First-principles data

In3CrO6 (space group R3) by r2SCAN+U -> m*_DOS,e 0.18 m₀, minimum interband spacing to the next-higher band over near-edge electron states 1.36 eV, minimum directional electron effective mass 0.27 m₀, m*e along the heaviest axis 0.29 m₀, interband spacing to the next-higher band at the electron band edge 1.47 eV, hole density-of-states effective mass 3.92 m₀
MoRhSi (space group Pnma) by r²SCAN -> mass density 9.02 g cm⁻³, energy above the convex hull of competing phases 43 meV per atom, cohesion energy 5.83 eV/atom, DOS at the Fermi level 0.40 per eV per atom
YZrBi (space group I4/mmm) by r2SCAN+rVV10 -> average volume per atom 26.3 Å3/atom
Al2TeO6 (space group P-31m) by r2SCAN+rVV10 -> magnetic moment per atom 0.00 μ_B/atom
Th2ScGa6 (space group P6/mmm) by r²SCAN -> theoretical band gap Eg 0.00 eV
Zr2Al3 (space group Fdd2) by phonons alone in r2SCAN, at 300 K -> electron mean free path λ at 300 K (r2SCAN) 6.0 nm
ThSn2O4 (space group I4/mmm) by HSE06 -> theoretical lowest direct bandgap 2.28 eV, mass density 7.46 g cm⁻³, energy above the convex hull of competing phases 75 meV per atom
VO2F (space group Pc) by at 0 K, r2SCAN -> largest clamped electro-optic coefficient 81.96 pm/V, maximum clamped electro-optic figure of merit n³r 1009.5 pm/V, maximum clamped n³r/ε (ε along the applied field) 44.54 pm/V